Simulation summary

Ir(hfac)* + H* to Ir* + Hhfac* on iridium(111) (Hhfac: hexafluoroacetylacetone (enol), hfac: hexafluoroacetylacetonate) was studied in RPBE//rev-vdW-DF2 (remark: only an estimate, as no saddle converged), where its E_act vs. separately adsorbed reactants equals 2.85 eV.
the reaction MoCp(CO)2(NO)* + O* → Mo(cyclo[CCHCHCHCH])(CO)2(NO)* + OH* on Mo(321) precovered with 10.8 O per nm² (lateral cell area: 1.67 nm²) was studied in rev-vdW-DF2 (remark: this method missed its lab check on clean surfaces' barriers), where its E_act vs. separately adsorbed reactants equals 2.75 eV.